crystal	space group	system	method	length of the slip vector, b [angstrom]
CoAl	Pm-3m	slip by 1/2[11-1] on (112)	r2SCAN	2.445
SiC	F-43m, no. 216	1/2[1-10](110) slip	r2SCAN	3.080
MoSi2	I4/mmm, no. 139	1/2[1-11](110) slip, glide-plane interlayer distance 2.28 Å, biaxially compressed by 2% parallel to the slip plane	r2SCAN	4.427
CaF2	Fm-3m, no. 225	[100](001) slip, interlayer distance across the slip plane: 1.36 Å	r2SCAN	5.438
BN	P6_3mc, no. 186	[0001](10-10) slip, interlayer distance across the slip plane: 1.47 Å	r2SCAN	4.208
GaN	P6_3mc, no. 186	1/3[-12-10](10-10) slip, slip plane between atomic planes 1.84 Å apart, p = 2×10²⁰ cm⁻³	r2SCAN	3.184
Hf	P63/mmc	slip by 1/3[1-100] on (0001), under 2% compressive biaxial strain in the plane	r2SCAN	1.810
Sn	I4_1/amd, no. 141	[001](010) slip	r2SCAN	3.188
C	Fd-3m, no. 227	1/2[1-10](111) slip, shuffle set, 2% biaxial tensile strain in the slip plane	r2SCAN	2.568
Re	P6_3/mmc, no. 194	1/3[1-100](0001) slip, 2% in-plane biaxial tension (strain)	r2SCAN	1.625
AlN	F-43m, no. 216	1/6[11-2](111) slip, twinning-type slip in the glide set, adjacent to an intrinsic stacking fault	r2SCAN	1.784
CdSe	F-43m, no. 216	1/6[11-2](111) slip, twinning-type slip in the glide set, adjacent to an intrinsic stacking fault	r2SCAN	2.504
Au	Fm-3m	slip by 1/6[11-2] on (111), under 3% compressive strain along the plane's normal, counting the work against that constant stress	r2SCAN	1.684
Si	Fd-3m, no. 227	1/6[11-2](111) slip, glide-set plane, p-type with a carrier density of 10×10²⁰ cm^-3	r2SCAN	2.223
WSi2	I4/mmm	slip by 1/2[1-11] on (110), between atomic planes 2.26 Å apart, under 2% tensile biaxial strain in the plane	r2SCAN	4.605
ZnS	F-43m, no. 216	1/2[1-10](111) slip, shuffle set, 3% tensile strain normal to the slip plane, including work against the constant normal stress	r2SCAN	3.812
AlIr	Pm-3m, no. 221	[001](110) slip, 3% compressive strain normal to the plane, including the work done against the constant normal stress	r2SCAN	2.994
Ge	P6_3/mmc, no. 194	1/3[-12-10](10-10) slip, interlayer distance across the slip plane: 2.31 Å	r2SCAN	3.997
BeO	P6_3mc, no. 186	1/3[1-100](0001) slip, glide-set plane, 2% in-plane biaxial compression	r2SCAN	1.522
VSi2	P6222	slip by 1/3[2-1-10] on (01-10), between atomic planes 0.64 Å apart	r2SCAN	4.529
Rh	Fm-3m	slip by 1/2[110] on (001)	r2SCAN	2.688
InP	F-43m, no. 216	1/6[11-2](111) slip, glide-set plane, p-type with a carrier density of 10×10²⁰ cm^-3	r2SCAN	2.412
Al3Ta	I4/mmm, no. 139	1/2[11-1](112) slip, interlayer distance across the slip plane: 2.29 Å	r2SCAN	5.044
CoSi2	Fm-3m, no. 225	1/2[1-10](110) slip, interlayer distance across the slip plane: 1.88 Å	r2SCAN	3.759